| Crystal | Space group | System | Functional | Remark | Work function [eV] |
|---|---|---|---|---|---|
| Sr<sub>3</sub>Pd<sub>2</sub>As<sub>3</sub> (010) surface | Cmcm | 11.2 Å film | r2SCAN | - | 3.29 |
| Ti<sub>2</sub>CoIn (100) surface | C2/m | 18.5 Å film | HSEsol | - | 3.01 |
| Cu<sub>2</sub>P (111) surface | Fm-3m | 12.5 Å film | LDA | - | 5.08 |
| Hf<sub>6</sub>In<sub>2</sub>N (0001) surface | P-3m1 | 5.1 Å film | r2SCAN | - | 4.33 |
| tetragonal CaMnNiP₂(100) | I-4m2 | 3.8 Å film | LDA | - | 4.02 |
| Ca<sub>5</sub>Au<sub>4</sub>Ge (110) surface | P4/mmm | 10.0 Å film | r2SCAN+SOC | - | 2.96 |
| Ca<sub>5</sub>LaN<sub>4</sub> (010) surface | C2/m | 5.4 Å film | HSE06 | - | 2.24 |
| La4AgAl | P4/mmm | (110) surface, 10.9 Å film | HSE06 | - | 3.02 |
| Hf2ZrIn3 | - | (010) film, about 13 Å thick ({110} on the underlying tetragonal axes), with Sn for the outermost In | rev-vdW-DF2 | - | 3.93 |
| Sc<sub>4</sub>Pt<sub>2</sub>AgZn (11-20) surface | R-3m | 4.7 Å film | r2SCAN | - | 3.58 |
| Hf<sub>4</sub>CoBi<sub>2</sub> (100) surface | I4/mcm | 10.9 Å film | r2SCAN+rVV10 | - | 4.33 |
| Au<sub>2</sub>Cu<sub>2</sub>Sn<sub>3</sub>Bi (11-20) surface | P3m1 | 10.7 Å film | PBEsol | - | 4.37 |
| NiAu<sub>2</sub>In | - | (100) thin film, about 8 Å thick ({110} on the underlying tetragonal axes), with Ag for the outermost In | PBEsol | - | 4.86 |
| NbMoN | P4/nmm | (100) surface, 7.7 Å film | HISS | - | 3.73 |
| Sc<sub>2</sub>ZrCoCu<sub>2</sub>Al<sub>3</sub> (010) surface | Amm2 | 11.3 Å film | HISS | - | 3.31 |
| AgZnGa | - | (11-20) film, about 9 Å thick | PBEsol | - | 4.40 |
| Nb<sub>4</sub>GaSb<sub>2</sub> (101) surface | I4/mcm | 8.9 Å film | HSE06 | - | 4.10 |
| CaIn2Ga2 | I4/mmm | (100) surface, 6.8 Å film | PBEsol | - | 4.17 |
| ZrPd2Cu | Pmmn | (100) surface, 4.6 Å film | PBEsol | - | 4.66 |
| AuBi<sub>2</sub>Te (11-20) surface | R-3m | 6.3 Å film | PBEsol | - | 4.39 |
| Ta<sub>2</sub>CoAl<sub>3</sub> (10-10) surface | P6<sub>3</sub>/mmc | 4.4 Å film | HSE06 | - | 4.24 |
| MnCoGa (100) surface | I4mm | 7.4 Å film | HSE06 | - | 3.67 |
| CaPt<sub>2</sub>GaSi (100) surface | P4/nmm | 6.2 Å film | HSE06 | doubtful | 3.97 |
| V<sub>3</sub>CrMn (001) surface | Cmcm | 6.1 Å film | r2SCAN | - | 4.84 |
| FeRh<sub>2</sub>Co (100) surface | I-4m2 | 5.5 Å film | BLYP | - | 4.24 |
| Zr<sub>3</sub>Ir<sub>2</sub>PdAl<sub>3</sub> | - | (10-10) thin film, about 12 Å thick (on the ordered crystal's own axes), with Ta for the outermost Zr | optPBE-vdW | - | 4.74 |
| Ag<sub>3</sub>CuAl<sub>2</sub> | - | (110) thin film, about 9 Å thick (on the ordered crystal's own axes), with Ir for the outermost Ag | BEEF-vdW | - | 4.82 |
| O3-NaTiS2 | R-3m | (11-20) surface, 10.4 Å film | BEEF-vdW | - | 3.95 |
| Cu<sub>3</sub>Sn (111) surface | Pm-3m | 6.6 Å film | rMS-RPBEl | doubtful | 4.40 |
| BaCaGa (101) surface | P4/nmm | 12.9 Å film | vdW-DF3-opt2 | - | 2.63 |
| Na<sub>6</sub>CdGe<sub>2</sub> (010) surface | C2/m | 5.2 Å film | r2SCAN+SOC | - | 2.30 |
| TaIr | - | (101) film, about 11 Å thick ({210} on the underlying cubic axes), with Rh for the outermost Ir | mBEEF | - | 4.43 |